Computed values

We ran DFT (r2SCAN) on the Rh-Co compound Rh7Co2 (space group P-31m) (remark: not the ground state) and found that its volume is 13.3 Å³ per atom.

We ran DFT (PBEsol) on the (11-20) surface of scandium indium selenide Sc2InSe (space group R-3m) (3.6 Å film) and found that its surface energy is 1.12 J/m².

When the Pd-Au-Ni-Sn compound PdAuNiSn2 (space group P3m1) is calculated with DFT (r2SCAN), the formation energy is -0.22 eV per atom.

We ran HSE12 on the (1 0 0) surface of Rh-Pt compound RhPt5 (space group Cmmm) (3.9 Å film) and found that its calculated band gap is 0.00 eV.

When the strontium manganese tin oxide Sr2Mn2SnO8 (space group C2/m) is calculated with DFT (r2SCAN), the formation energy is -2.40 eV per atom.

When MgCd3HgSeTe4 (space group Cm) is calculated with DFT (r2SCAN), the hole mass (harmonic mean over directions) is 0.224 m_e, the shear modulus (Hill average) is 13.94 GPa, the Young's modulus (Hill average) is 37.58 GPa, the energy of mixing from Cd4HgSeTe4 and Mg4HgSeTe4 in the Imm2 structure is 5.606 meV/atom, the Poisson's ratio (Hill average) is 0.347 and the longitudinal speed of sound in a polycrystal is 3.243 km/s.

When Sr4Ru2CoNiSi4 (space group I-42m) is calculated with hybrid DFT (HSE06), the density of states within about 0.4 eV of the Fermi level is 0.442 states/eV per atom, the shear modulus (Hill average) is 31.97 GPa, the Young's modulus (Hill average) is 75.38 GPa, the highest zone-centre vibration of the computed cell is 436.7 cm⁻¹, the energy of mixing from Sr2RuCoSi2 and Sr2RuNiSi2 in the P-4m2 structure is -1.088 meV/atom and the Poisson's ratio (Hill average) is 0.179.

We ran PBEsol+DMFT on AgCuAsO4 (space group I-4) and found that its largest lasting moment of a d shell in the paramagnet is 0.888 μB and its largest instantaneous moment of a d shell is 0.961 μB.